Simulation summary

compound, symmetry, functional, remark, shortest nearest-neighbor distance [Å]
C₄Hf₂NbW, #12, r2SCAN, -, 2.214
Pd₃Se₄, #12, r2SCAN, -, 2.530
BaSe₂Te, #15, PBEsol, -, 2.615
Cu₂HgS₃SeSi, #8, HSE06, -, 2.145
FeMn₂, #15, r2SCAN, -, 2.339
Mg₁₃Mn, #12, r2SCAN, not the ground state, 2.867
Br₆K₂Os, #12, HSE06, -, 2.464
BiGaSr₄, #15, r2SCAN, -, 3.289